Task: estimate the r²SCAN + T-matrix and Boltzmann transport result for Sb on Ga's site in wurtzite GaN (space group P63mc) (charge +1, 1 unpaired electron, no free-carrier scattering, 1e20 defects/cm³, averaged over directions) (remark: this method missed its lab check on dopants that give free carriers; the defect's scattering is probably a little low; leaves out scattering by the defect's spin or reorientation).
Answer: loss of lattice thermal conductivity (LTC) at 300 K 72 % and additional thermal resistivity at 300 K 11 m K/kW

Q: What does LAK on r²SCAN geometries give for a Zn atom (neighbours O at 1.96, 2.06, 2.09 and 2.23 Å; nearest metal Zn at 2.72 Å; 5.21 Å from the defect) at an O vacancy holding one H (charge 0; as H on metal; the missing O was bonded to 2 Ga and 1 Zn; nearest metals Zn at 1.6 Å, Ga at 2.0 Å, Ga at 2.6 Å, Ga at 3.2 Å and Zn at 3.2 Å) in a-GaZnO (Ga:Zn = 1:2) (remark: a learned potential made the glass; it may ionize in a larger cell; this form is never the stable one in HSE06)?
A: The integrated s spin density within the atom's PAW sphere is 0.032 electrons, the p spin population ρp inside the atom's PAW sphere is 0.040 electrons and the d contribution to the atomic spin moment inside the PAW sphere is 0.019 electrons.

Q: What does ωB97X-D3(BJ) give for the transition state of the gas-phase protolysis Hf(N(CH3)2)3Cp + HCOOH → Hf(N(CH3)2)3(HCOO) + CpH (singlet path)?
A: The breaking hafnium–carbon bond distance is 2.61 Å, the Hf–C Mayer BO (bond being broken) is 0.73, the breaking hydrogen–oxygen bond distance is 1.27 Å, the H–O Mayer BO (bond being broken) is 0.42, the Hf···O separation in the nascent bond is 2.18 Å and the Mayer bond order of the forming Hf-O bond is 0.42.

Q: What does r2SCAN give for interstitial zinc diffusion in NiSi2 (space group Fm-3m) (remark: not checked against measurements)?
A: The 3D migration barrier is 1.16 eV and the dissolution energy of Zn at the rate-limiting saddle point (reference: bulk zinc) is 5.00 eV.

Q: What does PBEsol give for perovskite-phase NaTaO3 ((110) film at +2% biaxial strain, space group Pna21, pseudocubic axes a ≤ b) (remark: not checked against measurements; functionals disagree on how polar it is)?
A: The average polar displacement of Ta along a is 0.000 Å, the mean Ta polar displacement along the b axis is 0.000 Å and the site-averaged Ta polar displacement δc is 0.069 Å.

Task: estimate the LDA result for single-layer α-In2Se3-structured Al2SeTe2 with atomic planes Te/Al/Se/Al/Te from the bottom up (in a form with sixfold metals and the middle anion off-centre, on the polar form's lattice) (remark: not checked against measurements; the gap closes away from the polar form, so it's sensitive to the k-mesh).
Answer: ΔE relative to the polar phase 164.23 meV per 5-atom cell

Q: What does transition-state theory on r²SCAN+rVV10 give for an isolated Bi adatom at the B-type step (triangular microfacet) on Zn(0001) (remark: this method missed its lab check on barriers; the adatom is metastable, as it's lower once it enters or rearranges the surface)?
A: The Γ_hop per path for step descent at 25 °C is 1.7 s⁻¹, the Γ_hop per path for step descent at 100 °C is 440 s⁻¹, the Γ_hop per path for step descent at 250 °C is 250000 s⁻¹ and the Γ_hop per path for step descent at 400 °C is 8.4e+06 s⁻¹.

Q: What does transition-state theory with Eckart tunneling on ωB97M-V//ωB97X-D3(BJ) (ωB97X-V for some structures) give for the metathesis reaction W(CH3)6 + BH3 → WH(CH3)5 + BH2CH3 in the gas phase (remark: not checked against measurements; overstated, as the saddle lies below the reactants)?
A: The base-10 logarithm of the limiting high-pressure rate constant k∞ in cm³ molecule⁻¹ s⁻¹ at 100 °C is -13.0, the base-10 logarithm of the limiting high-pressure rate constant k∞ in cm³ molecule⁻¹ s⁻¹ at 200 °C is -13.0, the base-10 logarithm of the limiting high-pressure rate constant k∞ in cm³ molecule⁻¹ s⁻¹ at 300 °C is -13.0 and the base-10 logarithm of the limiting high-pressure rate constant k∞ in cm³ molecule⁻¹ s⁻¹ at 400 °C is -12.9.